Calculated properties

Formula & Case & Theory & Remark & Cl–P bond length to the surface [Å] & Vertical distance above the highest heavy atom of the adsorbate-free surface [Å] \\
\hline
bare (110) face of InP & Cl atom (bonded to P of the surface) of reacted Cl2 (split into Cl (on In) and Cl (on P)), at a coverage of 0.68/nm² & r²SCAN+rVV10 & other products may be lower & 2.08 & 1.1 \\